DFT results

Calculations on reacted Cl2 (split into 2 × Cl (on Si)) on Si(100)-(2×1) with two H atoms per dimer, one at each end (at a coverage of 0.85/nm²) with r2SCAN on r2SCAN+rVV10 geometries (remark: other products may be lower) yield a vacuum level (VL) shift due to the adsorbate, referenced to the adsorbate-free surface of 0.34 eV. Calculations on intact adsorbed 2,2,6,6-tetramethyl-3,5-heptanedione (enol) on (101) surface of α-cristobalite SiO$_2$ with a single-silanol density of 4.9 nm⁻² (at a coverage of 0.61/nm²) with r2SCAN on r2SCAN+rVV10 geometries yield a vacuum level (VL) shift due to the adsorbate, referenced to the adsorbate-free surface of -0.71 eV. With r2SCAN on r2SCAN+rVV10 geometries, we obtain for reacted HBr (split into Br (on Hf) and H (on O)) on bare, unpassivated (001) surface of the monoclinic polymorph of HfO$_2$ (at a coverage of 0.95/nm²) (remark: the surface is metastable, as it has a lower form; other products may be lower) a vacuum level (VL) shift due to the adsorbate, referenced to the adsorbate-free surface of 0.30 eV. With r2SCAN on r2SCAN+rVV10 geometries, we obtain for intact adsorbed SiMe3(NMe2) on amorphous Al$_2$O$_3$ with 7.2 F atoms/nm² (at a coverage of 0.90/nm²) (remark: one small patch, and a learned potential made the glass; the surface is metastable, as it has a lower form; a bond of the surface opens) a vacuum level (VL) shift due to the adsorbate, referenced to the adsorbate-free surface of -1.43 eV.